At the r2SCAN level, TaCrN2 (R3m) shows a bulk modulus of 313 GPa.
According to r2SCAN, HfGaAuO3 (P21/c) has a density of 10.23 g/cm³, an energy above competing phases of 70 meV/atom and a cohesive energy of 5.96 eV/atom.
At the r2SCAN level, Zr2SiN4 (P21/m) shows a volume of 12.6 Å³/atom.
According to HSE06, Cu2OF2 (Fddd) has a theoretical least direct gap of 4.13 eV.
At the r2SCAN level, Sn6Rh2Ge (P-3m1) shows a formation energy of -0.25 eV/atom.
According to r2SCAN, Ga8Co4Y (I4/mmm) (remark: not an altermagnet, but too close in energy to one to be ranked) has a spin polarisation of a current along its best direction of 0.00 %, a largest altermagnetic splitting of 0.00 eV and a mean altermagnetic splitting of 0.000 eV.
According to r2SCAN, Zr2Ba5P3 (P21/c) has a formation energy of -0.92 eV/atom.
At the PBE0 level, LiCs2Cl3 (Pnma) shows a volume of 34.0 Å³/atom.
At the HSE06 level, GaFeCu2S4 (P21) shows a theoretical least direct gap of 1.75 eV and a theoretical band gap with spin-orbit coupling of 1.68 eV.
According to PBEsol+DMFT at 600 K with a fixed double counting, paramagnetic, FeMnZr (Amm2) (double counting: fixed, kelvin: 600) has a paramagnet's gap by DMFT of 0.0 eV, a mass enhancement by DMFT of 2.60, an electronic heat capacity coefficient γ by DMFT, per formula unit of 43.1 mJ/(mol K²), a lasting local moment by DMFT of 1.90 μB and an instantaneous local moment by DMFT of 2.71 μB.
According to r2SCAN+rVV10, TiPtYTe5 (C2/m) has a formation energy of -0.90 eV/atom.
According to r2SCAN+U, NiInO3 (P31c) has a density of 6.68 g/cm³ and an energy above competing phases of 47 meV/atom.
According to r2SCAN+rVV10, InC (Pcc2) has a density of 6.01 g/cm³, an energy above competing phases of 18 meV/atom, a cohesive energy of 5.16 eV/atom and a states at Fermi level of 0.23 per eV per atom.
According to r2SCAN, GaZnMn2 (P4/mmm) has an energy above competing phases of 22 meV/atom and a states at Fermi level of 0.42 per eV per atom.
According to diffusion Monte Carlo on cohesion (with LDA's fixed nodes), AlSbO4 (P-421m) has a cohesive energy by diffusion Monte Carlo of 5.34 eV per atom.
At the r2SCAN+rVV10 level, MgSeO3 (P-1) shows a theoretical least direct gap of 4.87 eV.
According to r2SCAN, AlAu (Pnma) has a shear modulus of 28 GPa and a Young's modulus of 78 GPa.
At the r2SCAN+U level, MnFeF6 (P21/c) shows a lead of the best altermagnetic order over the best other of -11.1 meV per magnetic atom.
At the r2SCAN+rVV10 level, In4Mn3Zn2Bi2Te8 (C2) shows a density of 5.82 g/cm³, an energy above competing phases of 72 meV/atom and a cohesive energy of 2.97 eV/atom.
According to r2SCAN, V3Zn2N (P4132) has a volume of 11.6 Å³/atom.
At the r2SCAN level, InO (Fm-3m) (spin-paired calculation) shows a formation energy of -1.25 eV/atom.
According to PBEsol, Sn5GaSr (Cm) has a density of 5.99 g/cm³ and a states at Fermi level of 0.12 per eV per atom.
According to HSE06, Sc3LiRb2S6 (R3m) has a theoretical band gap of 1.24 eV.
According to r2SCAN, Ba3Sc2GeV2AsO5 (I4mm) has a formation energy of -2.45 eV/atom.